Computed values

We ran r2SCAN+rVV10 on pyrite-type zinc diselenide and found that its net magnetization is 0.00 μB per atom.